{"compound": "bare monoclinic ZrO2(-111)", "system": "surface Zr atom (bonded to 6 O, and to Cl of the adsorbate; 1.3 Å below the adsorbate-free surface's top heavy atom) beside the adsorbed product of the step MoO2Cl2 → MoO2Cl* + Cl*, coverage 0.75 per nm²", "method": "r²SCAN on r²SCAN+rVV10 geometries", "remark": "the product may have lower forms", "Bader charge of Zr (ground state) [e]": 2.62, "Bader charge of Zr (with the core hole, counting its charge) [e]": 2.65}